Simulation summary

## amorphous form of InGaZnO<sub>4</sub>, O atom (bonded to 1 In and 3 Zn at 2.00 to 2.23 Å), defect-free, melt-quenched sample 6
r²SCAN with semicore states results
remark: such values missed their lab check; a learned potential made the glass
nuclear quadrupole coupling constant C_Q of ¹⁷O: 2.97 MHz